Simulation summary

the Cu3Au-type InPt<sub>3</sub> (311) surface (6.0 Å thick) was studied in r2SCAN, where its surface energy σ equals 1.73 J/m^2.

A neutral Ca vacancy in Ca2PdZn3Al4 (P-4m2) (30-atom cell, from the pure elements) was studied in HSE06 (remark: doubtful: it includes the strain energy of another functional's geometry), where its formation energy equals 3.17 eV.

La<sub>4</sub>Ba (I4/mmm, tetragonal) was studied in HSE06, where its theoretical bandgap equals 0.00 eV.

the HgBa<sub>2</sub>Sb<sub>2</sub> (100) surface (Cmc2<sub>1</sub>, orthorhombic) (9.7 Å thick) was studied in HSE06, where its valence band maximum below the vacuum level equals 3.99 eV.

Within LDA, Cs4Se2Te3S (P1) is found to have a theoretical bandgap of 0.46 eV.

the ZnCaSr<sub>4</sub> (110) surface (P4/mmm, tetragonal) (11.1 Å thick) was studied in WC, where its work function Φ equals 2.62 eV.

Within r2SCAN, a substitutional Al impurity at the Sn site (site 2 of 4) in Sn<sub>8</sub>InCuAu<sub>6</sub> (P-3m1, trigonal) (1 out of 24) is found to have an a-axis lattice constant of 4.250 Å, a lattice constant c of 23.88 Å, a doped-site bond distance d<sub>avg</sub>, averaged over the 6 nearest neighbours of 2.722 Å and a relative change in volume per atom of -0.838 %.

Within HSEsol, TiCl<sub>2</sub> (C2/m, monoclinic) is found to have a theoretical lowest direct bandgap of 0.912 eV.